Calculated properties

SmTaON$_{2}$ (samarium tantalum oxynitride) (Pnma) by r2SCAN+rVV10 => volume 12.6 Å³/atom
ZnAlSnSb$_{3}$ (P3m1) by r2SCAN+rVV10 => volume 30.4 Å³/atom
Fe$_{4}$Ni$_{4}$N (I4/mmm) by r2SCAN => volume 10.7 Å³/atom
HgSb2 (I4122) by r2SCAN+D4 => volume 31.8 Å³/atom